DFT results

Task: estimate the HSE06 result for Al on Si's site next to Zr on Si's site in α-quartz SiO2 (P3221) (charge 0, spin 1/2, about C1 symmetry, nucleus: Zr with 4 O at 1.90 to 2.03 Å, part of the defect, 2.03 Å from the atom with the most spin) (remark: HSE06, which gave the structure, may spread the hole too far; the isotropic part is numerically unsure by about 3 MHz; the isotropic part lacks core polarization).
Answer: isotropic ⁹¹Zr HFCC 12.0 MHz

Q: What does PBEsol on HSE06 geometries give for the (Hᵢ + Nb_{Zr}) complex in monoclinic ZrO₂ (charge +1, spin 1/2, about C1 symmetry, nucleus: Zr with 7 O at 2.05 to 2.28 Å, 3.43 Å from the atom with the most spin) (remark: hardly checked against measurements for such a metal; the isotropic part is numerically unsure by about 3 MHz; the isotropic part lacks core polarization)?
A: The isotropic ⁹¹Zr HFCC is -4.87 MHz.

Task: estimate the HSE06 result for the (N_{O} + Al_{Si}) complex in zircon-type ZrSiO₄ (charge +3, spin 1/2, about C1 symmetry, nucleus: Zr with 8 O at 2.08 to 2.65 Å, 3.44 Å from the atom with the most spin) (remark: the isotropic part is numerically unsure by about 3 MHz; the isotropic part lacks core polarization).
Answer: isotropic ⁹¹Zr HFCC -3.86 MHz

Q: What does r2SCAN on HSE06 geometries give for the (Zr_{Al} + B_{Al}) complex in AlN (charge -1, spin 1, about Cs symmetry, nucleus: Zr with 5 N at 2.13 to 2.60 Å, part of the defect and with the most spin) (remark: hardly checked against measurements for such a metal; sensitive to the k-mesh; much of the isotropic part may be the PAW potential's error; the isotropic part is numerically unsure by about 3 MHz; the orbital term is left out, and may be large; the isotropic part lacks core polarization; in a test radical the isotropic part was over 25% off the all-electron value)?
A: The isotropic ⁹¹Zr HFCC is -10.5 MHz.

Q: What does PBEsol on HSE06 geometries give for the (Zr_{Hf} + Ti_{Hf}) complex in o-HfO₂ (Pca2₁) (charge -1, spin 1/2, about C1 symmetry, nucleus: Zr with 7 O at 2.04 to 2.30 Å, part of the defect, 3.73 Å from the atom with the most spin) (remark: hardly checked against measurements for such a metal; the isotropic part is numerically unsure by about 3 MHz; the electron may be partly the host's own; the isotropic part lacks core polarization)?
A: The isotropic ⁹¹Zr HFCC is 4.65 MHz.

Task: estimate the r2SCAN on HSE06 geometries result for the (Ga_{Hf} + C_{O}) complex in ordered Hf₀.₅Zr₀.₅O₂ (Pc) (polar orthorhombic phase, Hf and Zr in alternate (001) planes, charge 0, spin 1/2, on the O site with 2 Hf and 1 Zr at a mean 2.11 Å, about C1 symmetry, nucleus: Zr with 7 O at 2.08 to 2.24 Å, 3.1 Å from the atom with the most spin) (remark: this charge is never the stable one; the isotropic part is numerically unsure by about 3 MHz; the isotropic part lacks core polarization; in a test radical the isotropic part was over 25% off the all-electron value).
Answer: isotropic ⁹¹Zr HFCC -13.2 MHz